Computed values

[DFT (r2SCAN)] reduced-density amorphous InGaZnO4 (ρ = 5.24 g cm⁻³), 24 Ga atoms, undefected host, quenched structure no. 1 (remark: not checked against measurements; a learned potential made the glass): mean initial-state Ga 1s binding-energy shift (of the 20 bonded to 4 O, relative to the mean of all) = -0.02 eV, mean initial-state Ga 1s binding-energy shift (of the 4 bonded to 5 O, relative to the mean of all) = 0.12 eV
[DFT (r2SCAN)] amorphous In-Ga-Zn-O (In:Ga:Zn = 3:1:2), 12 Ga atoms, undefected host, quenched structure no. 4 (remark: not checked against measurements; a learned potential made the glass): mean initial-state Ga 1s binding-energy shift (of the 9 bonded to 4 O, relative to the mean of all) = -0.01 eV, mean initial-state Ga 1s binding-energy shift (of the 3 bonded to 5 O, relative to the mean of all) = 0.04 eV